Simulation summary

When the (11-20) surface of MgPbSSe (R3m) (4.0 Å film) is calculated with PBEsol, the electron affinity is 2.98 eV.
When the (111) face of cubic Ag₂O (Pn-3m) (10.9 Å film) is calculated with RPBE, the electron affinity is 4.31 eV.
We ran PBE0+D3(BJ)-ATM on the (11-20) surface of Li4AgCuSb2 (R3m) (11.5 Å film) and found that its electron affinity is 2.86 eV.
We ran PBEsol on the (001) face of rock-salt YN (Fm-3m) (14.6 Å film) and found that its electron affinity is 3.19 eV.
We ran LDA on an ultrathin sheet of W₂MoS₆ (Cm) (1 layer) and found that its electron affinity is 4.19 eV.
When an ultrathin sheet of SnSSe (P3m1) (4 layers) is calculated with HSE06@PBE (remark: doubtful), the electron affinity is 5.39 eV.
When the (001) surface of Ag2CO3 (P21/m) (14.8 Å film) is calculated with r2SCAN, the electron affinity is 5.37 eV.
We ran PBE on the (100) face of ordered In₀.₈Al₀.₂Sb (Imm2) (4.6 Å film) and found that its electron affinity is 3.46 eV.